Within DFT-HSE06, INaO₆Ra₂ (Fm3̄m, No. 225) is found to have an electron effective mass of 0.43 m_e.
Within SCAN, CsPZn (P6₃/mmc, No. 194) is found to have an electron effective mass of 0.36 m_e.
Within DFT (LDA), CuSbS4 (C2/c) (remark: doubtful: the gap is so narrow that the bands may be inverted) is found to have an electron effective mass of 0.63 m_e.
Within DFT-r2SCAN, Ag₂BaSSe₃Si (Cm, No. 8) is found to have an electron effective mass of 0.20 m_e.